crystal, symmetry, theory, remark, energy of mixing from Ca2ZnSi and Ca2CdSi in the Fm-3m structure [meV/atom]
Ca8ZnCd3Si4, Pm-3m, MS-PBEl, doubtful: it includes the strain energy of another functional's geometry, 0.514